DFT results

Ga2BAsSb2 (Imm2, No. 44) | DFT-r2SCAN | density of electronic states g(E) within roughly 0.2 eV on either side of the Fermi level: 0.054 states/eV per atom
Ti2NiSi (I-4m2, No. 119), same cell size and shape as Mn2NiSi | revPBE | density of electronic states g(E) within roughly 0.2 eV on either side of the Fermi level: 0.685 states/eV per atom | avg. Fermi velocity vF: 2.334 10⁵ m/s | largest single-site spin moment (m_max): 0.000 μ_B